DFT results

According to PBE, Pr2O2Se [Amm2] has a ΔE_f of -2.90 eV per atom.

According to r²SCAN, Zr2CN [P4/mmm] (without spin polarization) has a ΔE_f of -1.52 eV per atom.

At the r2SCAN+rVV10 level, MnNi2Be [P4/mmm] shows a net spin moment of 0.00 Bohr magnetons per atom.

At the PBE+U level, SrLa3Co2O8 [Cm] shows a ΔE_f of -2.82 eV per atom.

According to r²SCAN, RuOF3 [C2] has a net spin moment of 0.00 Bohr magnetons per atom.

At the r2SCAN+U level, MnRu2O6 [P63/mcm] shows a calculated density of 5.66 g/cc and an energy relative to competing phases of 129 meV/atom.

According to r2SCAN+U, NaMgMn(PO4)2 [Cm] has a largest atom-resolved magnetic moment of 3.32 Bohr magnetons, a volume magnetization μ_0M of 0.00 T and an energy of the lowest non-ferromagnetic order relative to the ferromagnetic state of -3 meV per magnetic atom.

According to DD-r2SCANH with spin-orbit coupling, Li2Mg2W2O9 [P-3c1] has a theoretical band gap E_g of 5.74 eV.

At the G₀W₀@r2SCAN level, KSiBO4 [P63] shows a theoretical smallest vertical QP gap minus fundamental QP gap (G₀W₀ without e–h interaction) of 0.09 eV.

At the r2SCAN+D4 level, C2N4S2 [C2/m] shows an atomic volume of 15.2 Å³ per atom.

According to r²SCAN, YMnGa [Amm2] has a calculated density of 5.72 g/cc, an energy relative to competing phases of -7 meV/atom, a cohesive energy per atom of 3.91 eV per atom and an electronic density of states at the Fermi level N(E_F) of 0.38 per eV per atom.

According to r²SCAN, Mo5Re2C5 [P-6m2] has a net spin moment of 0.00 Bohr magnetons per atom.